First-principles data

crystal  symmetry  case  theory  result
Fe₂B  I4/mcm, tetragonal  substitutional gallium on the boron site, Ga doping level: 12.5%  DFT (PBEsol)  DOS near EF (about ±0.4 eV) 0.862 states/eV per atom; near-EF spin polarization -11.13 %; total spin moment per cell 27.85 μ_B; largest local magnetic moment (spin contribution) 1.844 μ_B
CoNi3Cu10  C2  -  DFT (PBEsol)  DOS near EF (about ±0.4 eV) 0.772 states/eV per atom; near-EF spin polarization -27.87 %; largest local magnetic moment (spin contribution) 1.473 μ_B; alloy formation enthalpy from the Immm parent compounds Co₂Cu₅ and Ni₂Cu₅ 6.907 meV per atom
W₃RhB₃  Cmcm, orthorhombic  neutral antisite tungsten on the rhodium sublattice, 42 atoms/cell  r2SCAN+SOC  DOS near EF (about ±0.4 eV) 0.365 states/eV per atom
TaNbMo₂  P4/mmm, tetragonal  -  HSE06 hybrid DFT  DOS near EF (about ±0.4 eV) 0.610 states/eV per atom
MgNiSi₃  C2/m, monoclinic  substitutional copper on the nickel site, sublattice concentration 1/10  r2SCAN meta-GGA  DOS near EF (about ±0.4 eV) 0.226 states/eV per atom
Sr₂Pd₃AsP₂  Immm, orthorhombic  neutral missing strontium atom (next to 4 As, 2 P and 8 Pd), 32 atoms/cell  SG4  DOS near EF (about ±0.4 eV) 0.443 states/eV per atom
Y₅Ge₃C  P6₃/mcm, hexagonal  substitutional arsenic on the germanium site, sublattice concentration 1/12  r2SCAN+SOC  DOS near EF (about ±0.4 eV) 0.452 states/eV per atom
Co₆Hf₂ZrSi₆  Fmmm, orthorhombic  -  DFT (PBEsol)  DOS near EF (about ±0.4 eV) 0.561 states/eV per atom